DFT results

Formula, Case, Theory, Remark, Result
"P42/nmc tetragonal HfO₂, Ba on 6.25% of cation sites, compensating O vacancies on 3.12% of O sites", "zero pressure, one Hf₃₀Ba₂O₆₂ SQS", LDA, "not checked against measurements; the tetragonal cell is distorted, and is tetragonal only on average", mean optical permittivity 5.09
CH₂CH₂I on Mo(110) with 2.7 preadsorbed CH₂CHCH₂ per nm², 1.12 nm² of surface per periodic cell, RPBE//rev-vdW-DF2, the same calculation in rev-vdW-DF2 missed its lab check on clean surfaces; an adsorbed state may be short-lived, change in adsorption energy from the clean surface (positive if weaker) 0.21 eV
gaseous Cu(allyl)2⁺, "singlet, cation of: bis(allyl)copper", ωB97X-D3(BJ), -, Hirshfeld charge on the Cu atom 0.60 e; Hirshfeld charge on each allyl ligand 0.20 e
clean Si(111)-2×2 with adatoms, "band of the symmetric Ge-H stretch of GeH3 bonded to Si (one mode per cell) at the reacting site after the step GeH4(g) → GeH3* + H* (at an adatom and the nearest rest atom (bare Si and bare Si)), cell covering 1.5 square nanometres", rev-vdW-DF2, not checked against measurements; the product may have lower forms, "infrared intensity (per cell, field normal to the surface) 72 km/mol"